## orthorhombic CaGe3S4 (Cmcm)
HSE06+SOC results
a-axis Seebeck coefficient αa (undoped, T = 600 K): 227 μV/K
a-axis Seebeck coefficient αa (undoped, T = 900 K): -7 μV/K

## monoclinic lanthanum diselenide (P21/c)
HSE06+SOC results
thermoelectric power of the undoped crystal along its lowest-resistivity direction at 300 K: 598 μV/K

## tetragonal Ba2Ca2P2O (I4/mmm)
r²SCAN+SOC results
remark: The undoped crystal's own electrons and holes change the coefficient by 10 μV/K or more up to 10¹⁸ per cm³ at 900 K, and the second set's often at heavier doping and lower temperature too. Those values hang on the gap, and on giving electrons and holes the same relaxation time. r2SCAN usually makes a gap too narrow. HSE06 gives these bands a gap of 1.09 eV
Seebeck coefficient Sc of the undoped material at 900 K: -87 μV/K

## hexagonal W3MoSe8 (P-6m2)
r²SCAN+SOC results
remark: The undoped crystal's own electrons and holes change the coefficient by 10 μV/K or more up to 10¹⁸ per cm³ at 900 K, and the second set's often at heavier doping and lower temperature too. Those values hang on the gap, and on giving electrons and holes the same relaxation time. r2SCAN usually makes a gap too narrow. HSE06 gives these bands a gap of 1.30 eV
Seebeck coefficient Sc of the undoped material at 600 K: -342 μV/K
Seebeck coefficient Sc of the undoped material at 900 K: -168 μV/K

## hexagonal copper(II) sulfide
HSE06+SOC results
Seebeck coefficient Sc of the undoped material at 600 K: 9 μV/K

## trigonal Rb3Sb2Br9 (P-3m1)
r²SCAN+SOC results
intrinsic Seebeck coefficient at 900 K: 13 μV/K

## SrVAsO6 (P-31c)
r²SCAN+SOC results
remark: The holes are so heavy that they may hop rather than move in bands, which the calculation assumes
intrinsic Seebeck coefficient at 900 K: -782 μV/K

## monoclinic La2AuP2O (C2/m)
HSE06+SOC results
intrinsic Seebeck coefficient at 300 K: -100 μV/K